{"formula": "gallium nitride", "case": "(Cd_Ga + S_N) complex, charge +1, spin 1/2, about C1 symmetry, nucleus: Ga with 4 N at 1.93 to 1.95 Å, 1.95 Å from the atom with the most spin, the lower in isotropic coupling's size of 2 such", "xc": "r²SCAN on HSE06 geometries", "remark": "the isotropic part lacks core polarization; in a test radical the isotropic part was over 25% off the all-electron value", "A_iso(⁶⁹Ga) [MHz]": -59.9, "⁶⁹Ga anisotropic hyperfine parameter b (A∥ = a + 2b) [MHz]": 1.46}